Calculated properties

Calculations on surface-hydroxylated (111)-oriented MgO with 13.1 OH/nm² in bridging positions, modified by adsorption of 8.7 HCl/nm² (surface area of 0.92 nm² per cell) with r²SCAN+rVV10 (remark: a rebuilt layer, which a real surface needn't reach; from a provisional projection) yield a mean ICOHP of the intact back bonds to Mg before the modification (surface O bonded to 1 H of the added atoms) of -1.43 eV and a mean ICOHP of the intact back bonds to Mg after the modification (surface O bonded to 1 H of the added atoms) of -1.05 eV.